r²SCAN predicts that Hf3Ti3In2 (Pmmm) has a Bader volume averaged over Hf sites of 20.4 Å3, a Bader volume averaged over Ti sites of 15.0 Å3 and a Bader volume averaged over In sites of 26.8 Å3.

r²SCAN+rVV10 predicts that triclinic C<sub>18</sub>H<sub>16</sub>FN (P-1) has a Bader volume averaged over C sites of 10.0 Å3, a Bader volume averaged over H sites of 6.5 Å3, a Bader volume averaged over N sites of 12.2 Å3 and a Bader volume averaged over F sites of 15.6 Å3.